Calculations on osmium diffusion by exchange with a vacancy in Ru2Al3 (#139) (occupying the Ru lattice site, associated with a missing Ru atom) with PBEsol on r2SCAN geometries (remark: not checked against measurements; an upper bound; activation energies built on it missed their lab check) yield a migration barrier (within the (001) plane) of 3.08 eV, a upper bound on the migration barrier (in all three dimensions) of 7.23 eV and a top of the highest hop in which the guest moves (above the lowest guest-vacancy pair) of 2.88 eV. With HSE06 on r2SCAN geometries, we obtain for an O atom (bonded to 2 In and 1 Ga; to 1 In and 2 Ga without the defect; 2.55 Å from the defect) at an O vacancy holding one H (charge +1; as H on metal; the missing O was bonded to 3 In and 1 Ga; nearest metals In at 2.5 Å, In at 2.5 Å, In at 2.7 Å, Ga at 2.7 Å and In at 3.0 Å) in In-Ga-O in the amorphous phase (In:Ga at. ratio 1:1) (remark: such values missed their lab check; a learned potential made the glass; includes a lasting rearrangement of the glass) a quadrupole coupling C_Q of ¹⁷O of 3.90 MHz. With r2SCAN, we obtain for a Ga atom (with a share of the trapped electrons; neighbours O at 1.95, 1.97, 1.99 and 2.04 Å; nearest metal Ga at 2.44 Å; 2.59 Å from the defect) at interstitial H (charge -1; as a hydroxyl; nearest metals Ga at 2.4 Å, Ga at 2.6 Å, Ga at 3.0 Å, Ga at 3.4 Å and Ga at 3.4 Å) in Ga2O3 with an amorphous structure (remark: such values missed their lab check; a learned potential made the glass; metals trap two of the electrons; includes a lasting rearrangement of the glass) a quadrupole coupling C_Q of ⁷¹Ga of -27.6 MHz and a field-gradient asymmetry η of 0.63. Calculations on W(Zn) in Zn2SnO4 (#91) (Wyckoff 4a site, 6-fold coordinated by O, mean neighbour distance 2.13 Å) with r2SCAN yield a distance from the W atom to its nearest neighbour, O (charge +4) of 1.84 Å, a displacement of the W atom from the lattice site (charge +4) of 0.08 Å, a distance from the W atom to its nearest neighbour, O (charge +3) of 1.93 Å, a displacement of the W atom from the lattice site (charge +3) of 0.01 Å, a distance from the W atom to its nearest neighbour, O (charge +2) of 2.01 Å and a displacement of the W atom from the lattice site (charge +2) of 0.04 Å.